Simulation summary

Ag4 Hf1 Zn5 (space group P4/mmm, #123) by DFT-r2SCAN → N(EF) with SOC 0.33 per eV per atom
La2 Ni1 Pt3 Si4 (space group P-4m2, #115) by DFT-r2SCAN → average La Bader charge 1.62 e, average Ni Bader charge -0.30 e, average Pt Bader charge -1.79 e, average Si Bader charge 0.61 e
ZrMoFe4 (space group F-43m) by DFT-r2SCAN → unscreened free-electron (Drude) plasma energy 3.05 eV, lowest-energy plasmon 9.19 eV, plasmonic quality factor −ε1/ε2 at 633 nm 0.05, solar-weighted absorptance of an optically thick sample 38 %, light transmittance τv of a 10 nm layer 15 %, avg. Im ε_inter for λ from 800 to 2500 nm 50
Ag3 P4 S12 Tl5 (space group C2/c, #15) by r2SCAN+rVV10 → sulfur 3p occupation number per atom 4.6, band center ε_3p − E_VBM of occupied S states -2.93 eV
Cs6Au3BrCl2 (space group C2/m) by r2SCAN+rVV10 → cesium 5p occupation number per atom 6.0, band center ε_5p − E_VBM of occupied Cs states -7.38 eV, gold 5d occupation number per atom 10, band center ε_5d − E_VBM of occupied Au states -1.13 eV, bromine 4p occupation number per atom 5.8, band center ε_4p − E_VBM of occupied Br states -1.48 eV
Ca1 P2 Pd2 Y1 (space group P-3m1, #164) by DFT-r2SCAN → average volume of calcium atoms by Bader partitioning 13.4 Å^3, average volume of yttrium atoms by Bader partitioning 14.7 Å^3, average volume of palladium atoms by Bader partitioning 21.4 Å^3, average volume of phosphorus atoms by Bader partitioning 22.4 Å^3
Cu1 Sr1 Te3 Y1 (space group P2₁/m, #11) by r2SCAN+rVV10 → shear elastic modulus 21.7 GPa, E 55.5 GPa, lateral contraction ratio ν 0.28, density 5.65 g/cc, modulus of hydrostatic compression 41.0 GPa, universal anisotropy index A^U 0.85
Al1 La2 Si1 (space group P2₁/m, #11) by DFT-r2SCAN → magnetic moment per atom 0.00 μ_B/atom